{"compound": "LaAuAgGe2", "space_group": "I-4m2", "method": "DFT-HSE06", "C33 [GPa]": 148.0, "C44 [GPa]": 61.76, "Poisson's ratio (Hill)": 0.276}
{"compound": "Ca2MgIn6", "system": "(10-10)-oriented film, ≈11-Å-thick layer with the outermost In substituted by Al, indices in the ordered crystal's lattice basis", "method": "DFT-PBEsol", "mean nearest-neighbor separation [angstrom]": 2.962, "thickness t measured between outermost atomic centres [angstrom]": 9.013, "minimum distance d_min from a substitution site to any atom in the rest of the slab [angstrom]": 2.770}
{"compound": "Li2SnS3", "space_group": "C2/c", "system": "neutral Sn_{S} center (site 2 of 3), vs. pure elements, 24 atoms/cell", "method": "MACE-MPA-0 (machine-learned potential)", "defect formation energy [eV]": 1.7}
{"compound": "monoclinic lanthanum vanadate", "system": "H_{O} center (site 1 of 4), site fraction 1/16", "method": "DFT-HSE06", "ΔE_sub [eV]": 4.0}
{"compound": "ZrRuCoGa", "space_group": "F-43m", "method": "DFT-r2SCAN", "formation energy from the elements [eV/atom]": -0.5}
{"compound": "Ta2Mo3CrC6", "space_group": "P3m1", "system": "neutral C_{i} center, 48-atom supercell", "method": "r2SCAN+SOC", "near-Fermi-level density of states (DOS, window half-width ≈ 0.4 eV) [states/eV per atom]": 0.336}
{"compound": "AgBSe2", "space_group": "P1", "system": "Sb_{Se} center (site 2 of 4), site fraction 1/16", "method": "DFT-HSE06", "calculated largest energy gap near the Fermi level [eV]": 1.044, "calculated highest occupied to lowest unoccupied eigenvalue gap [eV]": 1.044, "total magnetic moment per cell [Bohr magnetons]": 1}
{"compound": "antiperovskite La3InO", "space_group": "Pm-3m", "system": "Bi_{In} center, site fraction 1/8", "method": "DFT (LDA)", "remark": "doubtful: it includes the strain energy of another functional's geometry", "ΔE_sub [eV]": -0.7}
{"compound": "Ca2V3O8", "space_group": "C2/m", "method": "r2SCAN+rVV10", "magnetic moment per atom [μ_B/atom]": 0.2}
{"compound": "(110) Fe5Pt2PdNi2 surface", "space_group": "Pmmm", "system": "film thickness 8.5 Å", "method": "DFT-PBEsol", "magnetic moment per atom [μ_B/atom]": 1.7}
{"compound": "Hf2S3", "system": "(010)-oriented film, ≈11-Å-thick layer", "method": "DFT (LDA)", "work function φ [eV]": 4.3}
{"compound": "Ti2AlN MAX phase", "system": "Si_{Al} center, x_Si = 12.5%", "method": "DFT-PBEsol", "near-Fermi-level density of states (DOS, window half-width ≈ 0.4 eV) [states/eV per atom]": 0.433}
{"compound": "CrPO5", "system": "sheet", "method": "DFT-r2SCAN", "calculated largest energy gap near the Fermi level [eV]": 1.981, "calculated highest occupied to lowest unoccupied eigenvalue gap [eV]": 1.981}
{"compound": "MnNbO4", "space_group": "I-4m2", "method": "DFT-PBEsol", "bulk modulus [GPa]": 158}
{"compound": "titanium(II) sulfide", "space_group": "P-6m2", "system": "Cu_{Ti} center, site fraction 1/18", "method": "r2SCAN+rVV10+SOC", "remark": "doubtful: it includes the strain energy of another functional's geometry", "ΔE_sub [eV]": 3.7}
{"compound": "TiNb15", "space_group": "Pm-3m", "method": "DFT-r2SCAN", "near-Fermi-level density of states (DOS, window half-width ≈ 0.4 eV) [states/eV per atom]": 1.416}